Simulation summary

Compound & Symmetry & Case & Functional & Remark & Result \\
\hline
orthorhombic Al$_4$NP$_2$Sb & Pmm2, No. 25 & - & r2SCAN meta-GGA & - & cell parameter a 3.743 Å; b lattice parameter 7.781 Å; lattice constant c 5.223 Å; density 3.336 g/cm^3; nearest-neighbor distance averaged over all atoms 2.184 Å; average nearest-neighbor distance around Sb (CN = 4) 2.615 Å \\
cubic TaRhCu$_4$ & F$\bar{4}$3m, No. 216 & substitutional Fe impurity at the Rh site, 1 in 4 & r2SCAN meta-GGA & - & cell parameter a 6.708 Å; average nearest-neighbor distance at the 16-coordinate dopant site 2.807 Å; volume change per atom 0.041 % \\
rhombohedral NbMoSe$_4$ & R3m, No. 160 & neutral native Nb interstitial, 24-atom cell & v2-sregTM & doubtful: the average over energy may be far from the value at the Fermi level itself, and can even change the other way & density of states N(E) averaged over approximately E$_F$ ± 0.4 eV 0.434 states/eV per atom \\
triclinic Sc$_3$Pd$_7$ & P$\bar{1}$, No. 2 & substitutional Cd impurity at the Pd site (site 4 of 4), 1 in 21 & vdW-DF3-opt2 & doubtful: it includes the strain energy of another functional's geometry & substitution energy 0.6 eV \\
rhombohedral SrAu$_6$Ge(10$\bar{1}$0) & R$\bar{3}$m, No. 166 & 9.9 Å film & DFT (PBEsol) & - & electron work function 4.3 eV \\
Li4CdP2 & R-3m & neutral Li-on-Cd antisite, 28-atom cell, from the pure elements & PBEsol+D3 & - & defect formation enthalpy ΔH$_f$ 0.3 eV \\
monoclinic NbMoCr$_3$C$_2$ & Cm, No. 8 & - & OFR2 & - & formation energy per atom -0.2 eV/atom \\
tetragonal Ba$_7$BiSb$_2$O$_2$ & I4/mmm, No. 139 & neutral H interstitial, 24-atom cell & r²SCAN+SOC & - & density of states N(E) averaged over approximately E$_F$ ± 0.4 eV 0.316 states/eV per atom \\